With r²SCAN+rVV10, we obtain for a surface Zn atom (bonded to 3 O, and to Cl of the adsorbate; 1.3 Å below the adsorbate-free surface's top heavy atom) beside reacted Si2Cl6 (split into Cl5Si2 (on O) and Cl (on Zn)) on hydroxylated (0001) slab of wurtzite ZnO (bridging OH: 5.6 nm⁻²) (coverage 0.92 per nm²) (remark: the slab has an unscreened polarization field; other products may be lower) a zinc–oxygen bond length of 1.95 Å and a substrate–adsorbate bond distance d(Zn–Cl) of 2.40 Å.